Simulation summary

compound, symmetry, system, functional, remark, result, experiment
MgFeIr2, Fm-3m, "neutral Fe vacancy, 32-atom cell", LDA, -, density of electronic states g(E) within roughly 0.4 eV on either side of the Fermi level 0.763 states/eV per atom; DOS spin polarization near E_F 32.01 %; M_tot per cell 26.6 μB; maximum site-projected spin moment 3.052 μB, -
Pb₂HgSnTe₂Se₂, No. 10, -, SCAN, -, density of electronic states g(E) within roughly 0.4 eV on either side of the Fermi level 0.251 states/eV per atom, -
YbZnPb, No. 186, "(10-10) face, film 8.1 angstroms in thickness", HSE06, doubtful: it includes the strain energy of another functional's geometry, γ_surf 1.0 J/m2, -
Ti₃GaO, No. 63, "(110) face, film 8.9 angstroms in thickness", SG4, -, electron work function 3.5 eV, -
In₂Al₃PAs₄, No. 160, "neutral v_As defect (next to 4 In), supercell size: 40 atoms, reference: pure elements", AM05, doubtful: it includes the strain energy of another functional's geometry, E_f 2.1 eV, -
CsLiHgF₆, No. 149, "neutral Liᵢ defect, supercell size: 27 atoms", r2SCAN+SOC, "doubtful: the cells may differ in a second way, such as a distortion that only some of them made, so their differences needn't come from the stated change", density of electronic states g(E) within roughly 0.4 eV on either side of the Fermi level 0.415 states/eV per atom, -
Zr2AgSe4, I41/amd, "W substituting for Zr, 1 in 8", r2SCAN, -, ΔE_sub 3.6 eV, -
YRh₃P, No. 107, "(100) face, film 7.9 angstroms in thickness", SG4, -, electron work function 4.0 eV, -
Sb2S2Te, R3m, "sheet, 2 layers", vdW-DF3-opt2, -, cleaving energy 0.4 J/m2, -
Y₂Ir₃Rh, No. 166, -, MACE-MPA-0 (machine-learned potential), -, elastic modulus C44 62.64 GPa; Voigt-Reuss-Hill Poisson ratio ν_VRH 0.337; longitudinal sound velocity v_l (polycrystalline) 4.576 km/s; transverse elastic wave velocity in the polycrystal 2.270 km/s; Debye temperature derived from elastic moduli 288.3 K, -
Zr₂In, No. 194, -, vdW-DF3-opt1, -, atomic volume 22 A^3/atom, -
ScRh₆Ga₅, No. 65, "(010) face, film 19.2 angstroms in thickness", r2SCAN, -, average nearest-neighbor distance 2.567 Å; vertical distance between the film's topmost and bottommost nuclei 17.52 Å; shortest nearest-neighbor distance 2.521 Å, -
CdGa2HfO6, P-3m1, "(10-10) surface, 11.9 Å film", HSEsol, -, calculated band-gap energy 2.7 eV, -
Zr2TiPdTe8, Pm, -, SevenNet-l3i5 (machine-learned potential), doubtful: it includes the strain energy of another functional's geometry, formation energy -0.7 eV per atom, -
Ba₃Mg₄La, No. 123, "Ca_La defect, 1-in-4 replacement", PBEsol, -, density of electronic states g(E) within roughly 0.4 eV on either side of the Fermi level 0.994 states/eV per atom, -
CeGa₂, No. 191, "(11-20) face, film 4.2 angstroms in thickness", r2SCAN, -, calculated band-gap energy 0.0 eV, "bulk CeGa2 (AlB2 type, P6/mmm): band gap 0 eV (a metal, no gap)"
W2SeTe3, -, sheet, LDA, doubtful, ionization potential 4.8 eV, -
Cd₃HgSe₂Te₂, No. 8, -, HSEsol, -, calculated maximum gap around the Fermi energy 0.816 eV; calculated ε(lowest unoccupied) − ε(highest occupied) 0.816 eV, -
ZrGaSe, No. 129, "(100) face, film 9.1 angstroms in thickness", PBEsol, -, density of electronic states g(E) within roughly 0.2 eV on either side of the Fermi level 0.646 states/eV per atom, -
Mg₄Pt₃, No. 166, "Au_Pt defect (14-fold site), 1-in-12 replacement", MS0, doubtful: it includes the strain energy of another functional's geometry, ΔE_sub 0.2 eV, -
Ag₃Cu₄, No. 139, "Cd_Ag defect (12-fold site), 1-in-15 replacement", PBEsol, -, ΔE_sub -0.3 eV, -
GaO, No. 71, "Cd_Ga defect, 1-in-18 replacement", HSE06, -, calculated maximum gap around the Fermi energy 2.614 eV; calculated ε(lowest unoccupied) − ε(highest occupied) 0.000 eV, -
MgYAu2, P63/mmc, "Pb substituting for Mg, 1 in 8", SCAN+rVV10, -, density of electronic states g(E) within roughly 0.4 eV on either side of the Fermi level 0.472 states/eV per atom, -
MgSO₄, No. 141, "(100) face, film 9.9 angstroms in thickness", LDA, doubtful: it includes the strain energy of another functional's geometry, γ_surf 0.5 J/m2, -
InGaF6, R-3, "(11-20) surface, 10.3 Å film", PBEsol, -, CBM depth below vacuum 6.5 eV, -
Mn₂N, No. 162, "neutral v_Mn defect, supercell size: 27 atoms", r2SCAN, -, density of electronic states g(E) within roughly 0.4 eV on either side of the Fermi level 0.533 states/eV per atom; DOS spin polarization near E_F -4.94 %; M_tot per cell 42.65 μB; maximum site-projected spin moment 2.749 μB, -
NbCo2Cu, Fm-3m, -, PET-OMat-S (machine-learned potential), -, G_Hill 54.14 GPa; Young's modulus (Voigt–Reuss–Hill average) 149.0 GPa; elastic modulus C11 220.4 GPa; elastic modulus C12 190.4 GPa; elastic modulus C44 118.1 GPa; Voigt-Reuss-Hill Poisson ratio ν_VRH 0.376, -
Sn3S5Se, -, "P substituting for S (site 2 of 2) in a sheet, 1 in 20", HSE06, doubtful: it includes the strain energy of another functional's geometry, ΔE_sub 2.6 eV, -
BeZn2Te3, Imm2, "(100) surface, 10.4 Å film", r2SCAN+rVV10, -, calculated min. direct gap 2.464 eV, -
Rh₃Ga₄, No. 166, "neutral v_Rh defect (11-fold site), supercell size: 28 atoms", mBEEF, -, density of electronic states g(E) within roughly 0.4 eV on either side of the Fermi level 0.387 states/eV per atom, -
MgY₃Ir₂, No. 123, -, PET-MAD-S 1.6 (machine-learned potential), -, bulk modulus 67 GPa, -
Sn₃Te₄, No. 166, "neutral Te_Sn defect (site 2 of 2), supercell size: 28 atoms", LDA, -, density of electronic states g(E) within roughly 0.4 eV on either side of the Fermi level 0.493 states/eV per atom, -